A surface Co atom (bonded to 9 Co, and to Hf of the adsorbate; 0.1 Å below the adsorbate-free surface's top heavy atom; one of 2 alike) beside intact adsorbed HfF4 on clean (0001) surface of cobalt (coverage 1.19 × 10¹⁴ cm⁻²) was studied in RPBE ΔSCF on r2SCAN+rVV10 geometries (remark: its lab check passed, but had no case like this; about the mean of a spin-split line), where its core-level Co 2p3/2 binding-energy shift (relative to the substrate's own line) equals -0.13 eV.
Ir in place of one Al atom in the top plane of the Al-terminated θ-CuAl2(001) surface (Ir relaxes off the site) was studied in rev-vdW-DF2 (remark: this method missed its lab check on pure metals; run without spin, though it may be magnetic), where its substitution energy (Ir taken from solid Ir, Al returned to solid Al) equals -0.55 eV and its segregation energy (from the like site 4.7 Å deep, negative if this site is favored) equals 0.02 eV.
Within r2SCAN on HSE06 geometries, the Mg-N pair (MgC–NC) in cubic diamond (C) (charge 0, spin 1/2, about Cs symmetry, nucleus: C with 3 C at 1.48 to 1.49 Å and 1 Mg at 1.84 Å, 3.0 Å from the atom with the most spin, mean of 2 alike) (remark: in a test radical the isotropic part was over 25% off the all-electron value) is found to have an isotropic ¹³C hyperfine coupling a of 15.8 MHz and an axial ¹³C hyperfine coupling b (A∥ = a + 2b) of 11.0 MHz.
An N atom (bonded to 2 C and Si, and to Hf of the surface) of intact adsorbed SiH3(NEt2) on amorphous HfO₂ with 6.7 OH groups/nm² (coverage 0.84 × 10¹⁴ cm⁻²) was studied in PBEsol ΔSCF on r2SCAN+rVV10 geometries (remark: its lab check passed, but had no case like this; one small patch, and a learned potential made the glass), where its core-level N 1s binding energy (from the vacuum level of the adsorbate-free surface, calibrated to one measured line) equals 403.62 eV.
The C-Ti pair (CN–TiAl) in wurtzite AlN [#186] (charge -1, spin 1/2, about Cs symmetry, nucleus: Al with 4 N at 1.85 to 1.90 Å, 3.14 Å from the atom with the most spin, mean of 2 alike) was studied in PBEsol on HSE06 geometries (remark: the isotropic part lacks core polarization), where its isotropic ²⁷Al hyperfine coupling a equals 9.57 MHz and its axial ²⁷Al hyperfine coupling b (A∥ = a + 2b) equals 0.80 MHz.
An In atom (bonded to 5 O; 3.38 Å from the defect) at interstitial H (charge +1; as a hydroxyl; nearest metals In at 2.6 Å, Ga at 2.7 Å, In at 2.7 Å, In at 3.3 Å and In at 3.4 Å) in amorphous In-Ga-Zn-O (In:Ga:Zn = 10:1:1) was studied in LAK on r2SCAN geometries (remark: such values missed their lab check, which had only other elements; a learned potential made the glass; includes a lasting rearrangement of the glass), where its quadrupole coupling C_Q of ¹¹⁵In equals 190 MHz.
Within RPBE, Re diffusion along the Σ3 (112)[1-10] symmetric tilt grain boundary in bcc W (remark: the same calculation in r2SCAN missed its lab check) is found to have an activation energy including any defect formation (along [1-10]) of 4.42 eV, an activation energy including any defect formation (along [11-1]) of 4.27 eV, an activation energy in the easiest direction minus the bulk's of -0.40 eV and an activation energy in the easiest direction minus the bulk's, plus the segregation energy of -0.64 eV.
Within PBEsol on HSE06 geometries, the La-Sr pair (LaZr–SrHf) in HfZrO₄ [#7] (polar orthorhombic phase, Hf and Zr in alternate (001) planes, charge 0, spin 1/2, about C1 symmetry, nucleus: La with 8 O at 2.20 to 2.91 Å, part of the defect, 4.7 Å from the atom with the most spin) (remark: the defect's images may have set the spin's place; the isotropic part lacks core polarization) is found to have an isotropic ¹³⁹La hyperfine coupling a of 11.9 MHz and an axial ¹³⁹La hyperfine coupling b (A∥ = a + 2b) of 14.0 MHz.
Within DFT-HSE06, a Si vacancy near the interface of SiO2 on 4H-SiC(1-100) (1.1 Å into the 4H-SiC from interface 2, at a site bonded to 3 C + 1 O) (remark: one site in one model; the defect moves or rebonds away from this site; includes a wider rearrangement of the stack; its rebonding leaves an atom further out short of a bond; a broken-symmetry spin state; this method missed its lab check; includes rebonding) is found to have a mass-weighted displacement ΔQ between the charge states (0/-2) of 15.6 amu^½ Å.
Within DFT-r2SCAN, an O atom (bonded to 4 In; 2.88 Å from the defect) at an O vacancy holding one H (charge +1; as H on metal; the missing O was bonded to 4 In; nearest metals In at 2.2 Å, In at 2.3 Å, In at 2.3 Å, In at 2.4 Å and In at 3.6 Å) in In-Ga-O in the amorphous phase (In:Ga at. ratio 3:1) (remark: not checked against measurements; a learned potential made the glass; without the cell's charged background, about 0.2 eV higher per unit of positive charge; with the core hole its sign may differ) is found to have an initial-state O 1s binding-energy shift (relative to its element's mean in the defect-free film) of 0.34 eV and an initial-state O 1s binding-energy shift (relative to the same atom without the defect) of -0.09 eV.
The reaction SnCl3* → SnCl2* + Cl* (decomposition of an adsorbed fragment; the group's Cl moves to a surface Si atom that is three or more bonds from its site, and its Sn atom bonds to a surface Si atom that is three or more bonds from its site) at neighbouring atoms of two dimers in one row (Si-SnCl3 and Si-Cl) on otherwise adsorbate-free Si(001)-(2×1) (lateral cell size 2.36 nm²) was studied in HSE06-D3(BJ)//r2SCAN+rVV10 (remark: its k-points omit Γ, so the gap may be too wide; the surface rearranged as it relaxed), where its calculated gap of the thin slab with its surface states (before the step) equals 0.89 eV, its highest occupied level of the slab (before the step, relative to vacuum) equals -5.27 eV and its lowest unoccupied level of the slab (before the step, relative to vacuum) equals -4.37 eV.
Within PBEsol ΔSCF on r2SCAN+rVV10 geometries, a surface Mg atom (bonded to 5 O, and to F of the adsorbate; 2.2 Å below the adsorbate-free surface's top heavy atom; one of 2 alike) beside reacted hexafluorobutadiene (split into C4F5 (on Mg and O) and F (on Mg)) on clean (100)-oriented MgO surface (coverage 0.71 × 10¹⁴ cm⁻²) (remark: its lab check passed, but had no case like this; its calibration, in a metal, may not carry over; other products may be lower) is found to have a core-level Mg 2p3/2 binding energy (from the vacuum level of the adsorbate-free surface, calibrated to one measured line) of 53.38 eV.
Within rev-vdW-DF2 on r2SCAN+rVV10 geometries, one Ne atom in a-Al₂SiO₅ (lowest-energy interstitial site of one cell, centre 2.54 Å from the nearest pristine host atom, shortest contact with the host Ne···O 2.61 Å) (remark: not checked against measurements; a learned potential made the glass) is found to have a solution energy (from the free gas, negative if bound) of 0.17 eV.
the aqueous cleavage of the Si-Ge bond of SiF3-Ge(GeH3)3 (a cluster model of SiGe) by HF (3 further explicit waters, etchant at 1 mol/L, associative path) was studied in LC-ωPBE-D3(BJ)/SMD//B3LYP-D4 (remark: this method missed its lab check; in ωB97M-V/SMD it lies below a neighboring minimum, so is no barrier from that side), where its Gibbs energy of the first transition state relative to the separated reactants (Si-F forms and H transfer, 25 °C) equals 32.4 kJ/mol.
A Ga atom (bonded to 5 O; 3.70 Å from the defect) at interstitial H (charge -1; as a hydroxyl; nearest metals In at 2.5 Å, In at 2.5 Å, Zn at 2.5 Å, In at 2.8 Å and In at 3.0 Å) in amorphous In-Ga-Zn-O (In:Ga:Zn = 4:1:1) was studied in HSE06 on r2SCAN geometries (remark: such values missed their lab check; a learned potential made the glass; metals trap two of the electrons, and in HSE06 such forms are almost never as stable as charge +1; includes a lasting rearrangement of the glass; the sign means little, as η is near 1), where its quadrupole coupling C_Q of ⁷¹Ga equals -17.9 MHz.
The B-P pair (BSi–PSi) in alpha-quartz SiO₂ (spin state with total moment 1 μB for defect charge +1 and 0 μB for defect charge 0, metastable form of the defect at charge 0) was studied in r2SCAN + one-dimensional multiphonon theory with HSE06 coupling (remark: from an extrapolated curve; such values missed their lab check badly, and real capture can be far faster), where its direct multiphonon capture cross-section at 300 K (hole capture at charge 0) equals 1.3e-15 cm².
The band of the Si-N stretch of NH2 bonded to Si (mixed with the motion of the slab's own bonds; the higher in wavenumber of 2 such; 2 modes per cell) at the reacting site after the step N-H* + SiMe3(NMe2) → N-SiMe3* + HNMe2 on amorphous Si3N4 with 4.3 NH2 and 4.3 NH per nm² (1.2 nm² cell) was studied in DFT-PBEsol (remark: not checked against measurements; one small patch, and a learned potential made the glass; the product may have lower forms), where its infrared intensity (per cell, field normal to the surface) equals 5.9 km/mol.
Within TASK, Si on Hf's site near the interface of Hf0.5Zr0.5O2/SiO2 on Si(001) (0.8 Å into the amorphous SiO2 from interface 2, the first interface of SiO2 with Hf0.5Zr0.5O2, at a site bonded to 5 O) (remark: one site in one model; shallow levels aren't counted; includes a wider rearrangement of the stack) is found to have a stable charge across the gap of Si of 0.00 e.
Within HISS, amorphous InGaZnO₄ (quenching rate = 270 K/ps) with one O atom replaced by N (site: O, original neighbors: Ga 1.87 Å, Ga 1.92 Å, In 2.18 Å, Zn 2.22 Å) (remark: a learned potential made the glass; not checked against measurements, and a related check on crystals missed; a single hole may be bound too weakly; one site in one model; may include the glass's own relaxation; includes a lasting rearrangement of the glass) is found to have an effective correlation energy U of -0.20 eV.
Te on As's site in Ga7AlAs8 [F-43m] (an ordered alloy, on the 16e site with 4 Ga neighbours at a mean 2.46 Å) was studied in DFT-r2SCAN, where its Bader charge of the Te atom (defect charge +1) equals -0.55 e.
The N-N pair (NO–NO) in hexagonal La₂O₃ [#164] (charge +2, spin 1, on the O site with 6 La at a mean 2.73 Å and the O site with 4 La at a mean 2.39 Å, about Cs symmetry, nucleus: La with 6 O at 2.31 to 2.75 Å and 1 N at 2.70 Å, 2.7 Å from the atom with the most spin) was studied in DD-PBE0 on HSE06 geometries, where its net spin on the atom (in its Voronoi cell) equals 0.029 electrons.
Within HISS, a Ga vacancy near the interface of Al2O3 on As-terminated In0.5Ga0.5As(001) (5.4 Å into the In0.5Ga0.5As from interface 2, the lower As-terminated (001) face of In0.5Ga0.5As against Al2O3, at a site bonded to 4 As) (remark: one site in one model; shallow levels aren't counted; the defect moves or rebonds away from this site; includes a wider rearrangement of the stack) is found to have a stable charge with the Fermi level at the VBM of In0.5Ga0.5As of 1 e and a stable charge with the Fermi level at the CBM of In0.5Ga0.5As of -1 e.
Within LAK on r2SCAN geometries, a Zn atom (bonded to 6 O; 3.81 Å from the defect) at an O vacancy (charge 0; the missing O was bonded to 2 Ga and 2 Zn; nearest metals Ga at 1.2 Å, Ga at 1.6 Å, Zn at 2.4 Å, Zn at 2.4 Å and Zn at 3.4 Å) in Ga-Zn-O in the amorphous phase (Ga:Zn at. ratio 1:1) (remark: such values missed their lab check; a learned potential made the glass) is found to have a quadrupole coupling C_Q of ⁶⁷Zn of 15.6 MHz.
Within LAK on r2SCAN geometries, an O atom (bonded to 2 In and 2 Zn; 3.56 Å from the defect) at an O vacancy holding one H (charge -1; as H on metal; the missing O was bonded to 4 Zn; nearest metals Zn at 1.7 Å, Zn at 1.8 Å, Zn at 2.3 Å, Zn at 3.2 Å and Zn at 3.4 Å) in amorphous In-Zn oxide (In:Zn = 1:2) (remark: such values missed their lab check; a learned potential made the glass; it may ionize in a larger cell; metals trap two of the electrons, and in HSE06 such forms are almost never as stable as charge +1; includes a lasting rearrangement of the glass) is found to have a quadrupole coupling C_Q of ¹⁷O of 1.90 MHz.
P trapped at a vacancy of Ta in TaN [P-62m] (the lowest of the inequivalent Ta sites) was studied in r2SCAN+rVV10 on rescaled r2SCAN geometries (remark: not checked against measurements; the small cell strains the interstitial, raising its energy; includes the vacancy's move to another kind of site), where its log10 of the vacancies per host atom needed to trap half of the P (100 °C) equals -52.4, its log10 of the vacancies per host atom needed to trap half of the P (400 °C) equals -29.1 and its log10 of the vacancies per host atom needed to trap half of the P (800 °C) equals -18.2.
the dissociation of PH₃* into PH₂* and H* on Si-terminated hexagonal MoSi₂(10-11) was studied in rev-vdW-DF2 (remark: this method missed its lab check), where its activation barrier from the adsorbed reactant equals 0.46 eV and its energy of the transition state relative to the gas-phase reactant equals -0.55 eV.
Within LAK on r2SCAN geometries, a Ga atom (bonded to 4 O at 1.80 to 1.88 Å) in Ga-Zn-O in the amorphous phase (Ga:Zn at. ratio 2:1) (quenched sample no. 8, free of defects) (remark: such values missed their lab check; a learned potential made the glass) is found to have a quadrupole coupling C_Q of ⁷¹Ga of -18.3 MHz.
ScCp2 adsorbed on Sc/Si-terminated ScSi(010) (axes c < a < b) was studied in r2SCAN+rVV10//rev-vdW-DF2 (remark: the same calculation in rev-vdW-DF2 missed its lab check), where its formation energy (against Sc(s), CH4(g) and H2(g)) equals 8.90 eV.
Within DD-r2SCAN, the P-F pair (P_N–Fᵢ) in wurtzite GaN [#186] (total magnetic moment 1 μB for q = 0 and 0 μB for q = -1) (remark: one charge is never the lowest (negative U)) is found to have a mass-weighted displacement ΔQ between the charge states (0/-1) of 2.13 amu^½ Å and a largest displacement of an atom between the charge states (0/-1) of 0.21 Å.
Within RPBE//rev-vdW-DF2, the reaction Al(N(CH3)2)3* → Al(N(CH3)2)2* + N(CH3)2* on Al/Ni-terminated NiAl(110) precovered with 1.2 iPr-amd per nm² (1.64 nm² cell, iPr-amd: N,N'-diisopropylacetamidinate) (remark: any barrier to entering the layer is left out) is found to have an energy of the transition state relative to the gas-phase reactant of 2.12 eV.
the V_O + 2F defect close to the β-Ga₂O₃(-201)/amorphous Al₂O₃ interface (1.1 Å inside β-phase Ga₂O₃ from interface #1) was studied in DFT-HSE06 (remark: one site in one model; includes a wider rearrangement of the stack; not checked against measurements), where its passivation reaction energy (negative if exothermic) exchanging atoms with F2 molecules (Fermi level at mid-gap of β-Ga2O3) equals -5.10 eV and its passivation reaction energy (negative if exothermic) from 2 HF, releasing H2 (Fermi level at mid-gap of β-Ga2O3) equals 0.71 eV.
adsorbed NH₃ on the (100) surface of rhodium (lateral cell area: 1.16 nm²) was studied in rev-vdW-DF2, where its work function (0.9 per nm²) equals 4.55 eV, its mean Bader charge per adsorbate (0.9 per nm²) equals 0.18 e, its work function (3.4 per nm²) equals 2.92 eV, its mean Bader charge per adsorbate (3.4 per nm²) equals 0.12 e, its work function (5.2 per nm²) equals 2.47 eV and its mean Bader charge per adsorbate (5.2 per nm²) equals 0.06 e.